Q: What does GGA-PBEsol give for the ordered Ga0.5Al1.5S3 (010) surface (Cm, #8) (5.4 Å film)?
A: The electron affinity is 4.2 eV.

Q: What does r2SCAN+rVV10 give for W at the Mn position (site 1 of 3) in Mn5O8 (C2/m, #12) (1 in 10)?
A: The total magnetic moment per cell is 9 μB and the highest spin magnetic moment among all atomic sites is 3.810 μB.

Task: estimate the DFT-LDA result for BiSbSTe2 (R3m, #160).
Answer: calculated E_g (direct) 0.520 eV

Q: What does revPBE give for ordered InGa0.5Al0.5O3 (R3, #146)?
A: The calculated width of the largest electronic gap close to E_F is 2.067 eV and the calculated occupied-unoccupied gap is 2.067 eV.